Calculated properties

Calculations on Mo_i in titanium mononitride (space group Fm-3m) with optB86b-vdW on r2SCAN geometries (remark: not checked against measurements) yield a solution energy (against bulk Mo) of 10.38 eV.

With rev-vdW-DF2, we obtain for the dissociation of adsorbed CH3OH into adsorbed CH2OH and H on Ru(0001) at an EtCp precoverage of 1.3 nm⁻² (slab cell with a surface area of 1.59 nm²) (remark: this method missed its lab check on clean surfaces' barriers; any barrier to entering the layer is left out) an energy of the transition state relative to the gas-phase reactant of 0.09 eV.

With r2SCAN+rVV10, we obtain for one Ag atom on free-standing graphene with a 21.8° tilt boundary of pentagons and heptagons (remark: this method missed its lab check) a binding energy (at its deepest site, against the free atom, positive if bound) of 0.36 eV, an energy relative to the free atom (at the transition state for passing through) of 7.34 eV, an energy relative to bulk Ag (at its deepest site) of 2.80 eV, an energy relative to bulk Ag (at the transition state for passing through) of 10.50 eV, an energy relative to an adatom on the pristine sheet (at its deepest site) of -0.09 eV and an energy relative to an adatom on the pristine sheet (at the transition state for passing through) of 7.61 eV.

Calculations on gallium-doped TiO2 anatase with interstitial lithium (2 Ga in place of Ti and 2 Li_int in 8 formula units) (energetically most favorable arrangement found, stress-free (P-1), referred to the ideal anatase cell with a ≤ b) with DFT (LDA) (remark: the same calculation in PBEsol on the r2SCAN+rVV10 structure missed its lab check) yield an optical permittivity along a of 6.19, an optical permittivity along b of 5.81 and an optical permittivity along c of 5.53.

Calculations on P21/c HfO2 with 9.38% of the cations replaced by Pb, charge-balanced by O vacancies at 4.69% site concentration (σ = 0, single SQS configuration, Hf29Pb3O61) with DFT-PBEsol yield a mean static permittivity (at fixed strain) of 20.4, a lowest principal static permittivity (at fixed strain) of 17.5, a middle principal static permittivity (at fixed strain) of 21.6 and a highest principal static permittivity (at fixed strain) of 22.2.

Calculations on v_Ga in IGZO (space group P2/m) (cation-ordered structure, total magnetic moment 1 μB for q = 0 and 0 μB for q = -1) with HISS (remark: one charge is never the lowest (negative U); the same atoms are lower as another defect; such values missed their lab check) yield a relaxation energy (charge 0, from the geometry of charge -1) of 1.58 eV, a Huang Rhys factor (charge 0, from the geometry of charge -1) of 45, an effective phonon energy (charge 0, along the 0/-1 configuration coordinate) of 32 meV, a relaxation energy (charge -1, from the geometry of charge 0) of 1.68 eV, a Huang Rhys factor (charge -1, from the geometry of charge 0) of 47 and an effective phonon energy (charge -1, along the 0/-1 configuration coordinate) of 33 meV.

With PBEsol in Quantum ESPRESSO on r2SCAN+rVV10 geometries, we obtain for a wurtzite-structured AlN(0001) thin film with boron-terminated ZrB2(0001) top and bottom electrodes shorted together (8-cation-plane slab, ZrB2 in the AlB2 structure epitaxially strained to the slab, atomically abrupt contacts, no domain walls) (remark: the same calculation in HSE06 missed its lab check) an electron barrier (interface that the polarization points away from) of 1.66 eV, an electron barrier (interface that the polarization points toward) of 3.00 eV, a hole barrier (interface that the polarization points away from) of 2.59 eV and a hole barrier (interface that the polarization points toward) of 1.25 eV.

Calculations on the solution-phase binding step F⁻ + [RuF5(H2O)]⁻ ⇄ [RuF6]²⁻ + H2O (solvent: water) with LC-ωPBE-D3(BJ)/SMD//B3LYP-D4 with no outer waters (remark: the same calculation in ωB97M-V/SMD missed its lab check; the method's mean absolute error on like measurements is 8.8 log units) yield a log10 of the binding constant at 25 °C of 13.1.

Calculations on the H_i–C_O center in alpha-quartz silicon dioxide (space group P3_221) (q = +1) with DFT-r2SCAN (remark: such values missed their lab check) yield an initial-state O 1s binding-energy shift from the perfect crystal (one atom 3.0 Å from the defect's centre, the higher in value of 2 sorts there) of 1.46 eV, an initial-state O 1s binding-energy shift from the perfect crystal (one atom 3.2 Å from the defect's centre) of 1.26 eV and an initial-state O 1s binding-energy shift from the perfect crystal (one atom 3.3 Å from the defect's centre) of 1.13 eV.

With r2SCAN (VASP), we obtain for Zr_Al at the (111) intrinsic stacking fault in aluminium phosphide (space group F-43m) (q = +1) a Bader charge of Zr (on the site nearest the fault plane) of 1.9 e, a shortest Zr-P distance (on the site nearest the fault plane) of 2.515 Å, a displacement of Zr off its site (on the site nearest the fault plane) of 0.09 Å, a Bader charge of Zr (far from the fault) of 1.9 e, a shortest Zr-P distance (far from the fault) of 2.513 Å and a displacement of Zr off its site (far from the fault) of 0.01 Å.

Calculations on a C atom (in C8H13Pt; bonded to 3 C and Pt) of reacted Pt(MeCp)Me3 (split into C8H13Pt (on W) and CH3 (on W)) on clean W(110) surface (surface coverage 0.88 nm⁻²) with r2SCAN ΔSCF on r2SCAN+rVV10 geometries (remark: its lab check passed, but had no case like this; other products may be lower) yield a core-level C 1s binding energy (from the Fermi level, calibrated to one measured line) of 284.50 eV.

With B3LYP-D4/C-PCM, we obtain for the aqueous cleavage of the Ga-N bond of Ga(OH)2(H2O)-NHGa(OH)2(H2O) (a cluster model of GaN) by H2O2 (keeping its O-O bond) (3 additional explicit waters, etchant concentration 1 mol/L, via initial coordination of the entering group to the metal) (remark: this method missed its lab check; the metal has fewer neighbors than in many solids, so may react far more easily than its film; the metal may hold too few waters; ωB97M-V's barriers on metals are below measured ones; forms with a further bridge, which can be much lower, were left out) a Gibbs energy rise at 25 °C (between the two points that set ωB97M-V's barrier) of 78.7 kJ/mol.

Calculations on Sb_N in aluminum nitride (q = 0) with DFT-r2SCAN (remark: such values missed their lab check) yield an initial-state N 1s binding-energy shift from the perfect crystal (mean over 3 atoms 3.2 Å from the defect's centre, the lower in value of 2 sorts there) of -0.25 eV, an initial-state N 1s binding-energy shift from the perfect crystal (mean over 6 atoms 3.2 Å from the defect's centre, the higher in value of 2 sorts there) of -0.09 eV, an initial-state N 1s binding-energy shift from the perfect crystal (one atom 3.3 Å from the defect's centre) of -0.03 eV and an initial-state N 1s binding-energy shift from the perfect crystal (one atom 4.8 Å from the defect's centre) of 0.57 eV.

Calculations on an isolated pair of neutral Lu and Pt atoms (lowest electronic state found, head-on collision, by centre-of-mass energy) with scalar-relativistic MP2 (remark: not checked against measurements; lacks spin-orbit coupling, which matters here) yield a distance of closest approach (at 30 eV) of 1.424 Å and a distance of closest approach (at 100 eV) of 1.199 Å.

With DFT-HSE06, we obtain for Si_Ga in gallium(III) phosphide (most favourable atomic arrangement for each defect charge) (remark: not checked against measurements) an isotropic principal value of the elastic dipole (positive if it expands the crystal) (charge +1, Fermi level at the valence band top) of -1.8 eV.

With ωB97M-V//ωB97X-D3(BJ), we obtain for the capture of a free electron by vapor-phase Y(SiH3)3 with dissociation to Y(SiH3)2⁻ + SiH3 (remark: not checked against measurements) a thermochemical threshold energy at 0 K of 0.96 eV.

With HISS, we obtain for interstitial H near the interface of Si4O5N2 on Si(001) (5.5 Å into the Si from interface 1, bonded to 2 Si at charge +1, bonded to 1 Si at charge -1) (remark: one site in one model; a metastable level in HSE06; its depth differs with its charge; the same calculation in HSE06 missed its lab check) a transition level above valence band of Si (0/-1) of 1.08 eV.

With PBEsol + non-self-consistent spin-orbit coupling on rescaled r2SCAN geometries, we obtain for trimolybdenum silicide (space group Pm-3n) (remark: not checked against measurements) a bulk ballistic conductance per area at 300 K (along [10-1]) of 0.763 ×10¹⁵ S/m².

With r2SCAN-D4//PBE0-D3(BJ), we obtain for the gas-phase reaction ReI(CO)5 → Re(CO)5 + I a bond dissociation enthalpy at 298 K of 241.0 kJ/mol.

With DFT-HSE06, we obtain for Mg_C in cubic diamond (carbon) (charge -1, spin 1/2, about C3v symmetry, nucleus: C with 4 C at 1.49 to 1.56 Å and 1 Mg at 2.55 Å, 1.49 Å from the atom with the most spin, mean of 3 alike) a principal ¹³C hyperfine value (smallest in size) of -15.8 MHz, a principal ¹³C hyperfine value (middle in size) of -20.2 MHz, a principal ¹³C hyperfine value (largest in size) of -22.2 MHz and a core-polarization part of the isotropic ¹³C hyperfine coupling of 0.92 MHz.

With DFT-r2SCAN, we obtain for oxygen vacancy (V_O) close to the interface between amorphous Al2O3 and amorphous In3GaZn2O8 (a-In3GaZn2O8 side, 2.6 Å from interface 1, local coordination 3 In + 1 Zn) (remark: one site in one model; shallow levels aren't counted; the defect moves or rebonds away from this site; a lower structure may be missing) a stable charge across the gap of amorphous In3GaZn2O8 of 2 e.

Calculations on gaseous GeMe3(OH)⁺ (doublet, cation of: hydroxytrimethylgermane) with ωB97X-D3(BJ) yield a zero-point energy of 3.315 eV.

Calculations on Pd2Sn (space group Pnma) (r2SCAN structure, axes b < a < c) with PBEsol + Boltzmann transport with a constant relaxation time (remark: the same calculation in r2SCAN missed its lab check on Hall coefficients for a constant mean free path; a component's sign depends on the scattering that is assumed) yield an ordinary weak-field Hall coefficient at 295 K (negative if electron-like) (field along a) of 0.934 ×10⁻¹⁰ m³/C, an ordinary weak-field Hall coefficient at 295 K (negative if electron-like) (field along b) of -3.06 ×10⁻¹⁰ m³/C, an ordinary weak-field Hall coefficient at 295 K (negative if electron-like) (field along c) of 2.10 ×10⁻¹⁰ m³/C and an ordinary weak-field Hall coefficient at 295 K (negative if electron-like) (averaged over directions) of -0.008 ×10⁻¹⁰ m³/C.

Calculations on Mo(NH2)Cl3* dissociation to Mo(NH)Cl3* and H* on the Mo/N termination of β-Mo2N(001) with harmonic transition-state theory on optB88-vdW//rev-vdW-DF2 (remark: the same calculation in rev-vdW-DF2 missed its lab check on barriers; the program warned about an electronic state) yield a log10 of the backward rate constant in s⁻¹ (300 °C, per site at unit coverages) of 2.0.